We ran r²SCAN+rVV10 on P63/mmc Os(0001) on Pm-3m CsHgF3(100) (remark: this method failed a lab check: work of separation) and found that its work of separation is 2.44 J/m².
When La$_{x}$Y$_{1-x}$ScO$_{3}$ (x = 0.5)/KNbO$_{3}$, (001) orientation, at the in-plane lattice constant of SrTiO$_{3}$ is calculated with a dielectric-dependent hybrid + spin-orbit coupling, the hole barrier from the first layer into the second is 0.0726 eV, the theoretical first layer's gap is 6.37 eV and the theoretical second layer's gap is 2.98 eV.
When P42/mnm RuO2(101) on Pnma MgB4(001) is calculated with r²SCAN+rVV10, the shortest distance across is 1.44 Å and the interface dipole is 1.34 eV.
We ran r²SCAN+rVV10 on the rhombohedral LiRhO$_{2}$(10$\bar{1}$4)/tetragonal SnO$_{2}$(101) interface and found that its work of separation is 1.74 J/m², its shortest distance across is 1.86 Å and its interface dipole is -1.68 eV.
As measured, PbAl2O4 (P21) has a density of 5640 kg/m³. We ran r2SCAN on PbAl$_{2}$O$_{4}$ (space group Ama2) and found that its density is 5.42 g/cm³, its energy above competing phases is 6 meV/atom and its cohesive energy is 5.77 eV/atom.
When LiSO3F (space group C2/m) is calculated with r²SCAN+rVV10, the net moment is 0.00 μB/atom.
Experiment gives Al on ZnO a Schottky barrier for electrons of 0 eV (single crystal, nonpolar face, vacuum-cleaved). When hexagonal ZnO(10$\bar{1}$0) contacted by α-Al(100) is calculated with r²SCAN+rVV10 with HSE06 band edges (remark: this method failed a lab check: a barrier's change between two metals on one substrate), the electron barrier is -0.168 eV and the hole barrier is 2.69 eV.
We ran HSE06 + spin-orbit coupling on AlN/Al$_{x}$Ga$_{1-x}$N (x = 0.875), (0001) orientation, at the in-plane lattice constant of Al$_{0.9375}$Ga$_{0.0625}$N (remark: this method failed a lab check: barrier for holes) and found that its hole barrier from the first layer into the second is -0.0483 eV.